First-principles data

Co4Ni3PtTi4W4 [Immm] | PBEsol | cell volume per atom: 13.0 Å³/atom
Al3F18Gd2La [Immm] | r²SCAN | cell volume per atom: 16.8 Å³/atom
Pd4AuIn [C2/m] | PBEsol | cell volume per atom: 15.7 Å³/atom
ordered CdSe0.5Te0.5 [I-42d] | r²SCAN | cell volume per atom: 31.9 Å³/atom